| compound | system | method | remark | ΔE<sub>ads</sub> (negative means binding) [eV] |
|---|---|---|---|---|
| CH<sub>3</sub>F/α-quartz SiO<sub>2</sub>(0001), geminal silanol density 9.7 nm⁻² | molecular adsorbate, areal density 0.70 nm⁻² | r2SCAN+rVV10 | this method missed its lab check | -0.32 |
| HF adsorbed on fluorinated monoclinic ZrO2(-111), with 18.0 F per nm² | coverage 0.75 per nm², intact | RPA+rSE@PBEsol//r2SCAN+rVV10 | not checked against measurements; the surface is metastable, as it has a lower form | -0.72 |